| Crystal | Symmetry | Case | Functional | Result | expt. |
|---|---|---|---|---|---|
| CsTiVF6 | Imma | transition: Curie | r2SCAN fit to orders | paramagnetic Curie temperature θp by total-energy mapping of magnetic orders 96 K; magnon bandwidth from energy mapping 78 meV; magnon stiffness by total-energy mapping analysis 77 meV Å² | - |
| LuPtIn | P-62m | - | r2SCAN | bulk elastic modulus 116 GPa | - |
| Sr3Cr10O16 | Cmm2 | - | r2SCAN+U | crystallographic density Dx 4.85 g/cm3; energy relative to competing phases 37 meV/atom; density of states at the Fermi level 0.02 per eV per atom | - |
| AgCd | Pmma | - | r2SCAN | net magnetization 0.0 μ_B/atom | - |
| spinel Sn3N4 | Fd-3m | - | PBE | theoretical min. direct gap 0.22 eV | band gap = 1.55 eV (γ, spinel) |
| MnAlSi | P4/nmm | - | PBE | crystallographic density Dx 4.97 g/cm3; cohesive energy 4.36 eV per atom | - |
| CuMn₂InTe₄ | I-42m | - | r2SCAN | largest atomic magnetic moment 4.33 Bohr magnetons; net magnetization 0.00 T; ferromagnetic stabilization energy relative to the lowest competing magnetic order -67 meV per magnetic atom | - |
| Th3P4-type Sm₃Te₄ | - | - | r2SCAN | heat of formation -1.6 eV per atom | - |
| LiBaAsP₆ | R3 | - | HSE06 | theoretical min. direct gap 2.82 eV | - |
| KAl(OH)₄ | I4₁/a | - | r2SCAN | crystallographic density Dx 2.00 g/cm3; cohesive energy 4.29 eV per atom | - |
| K₂URuO₆ | Fm-3m | - | r2SCAN | largest atomic magnetic moment 1.07 Bohr magnetons; net magnetization 0.00 T; abs(P(EF)) 0.0 %; ferromagnetic stabilization energy relative to the lowest competing magnetic order -40.1 meV per magnetic atom | - |
| LiRuF6 | P-31c | - | r2SCAN | atomic volume 12 Å^3/atom | - |